{"formula": "H_i in amorphous InGaZnO₄ with a low mass density of 5.53 g/cm³", "case": "168-atom sample no. 7", "xc": "HISS", "remark": "a learned potential made the glass; the activation energy is too high, to judge by measurements", "percolation threshold energy for long-range hopping above the most stable site, charge state +1 [eV]": 1.43}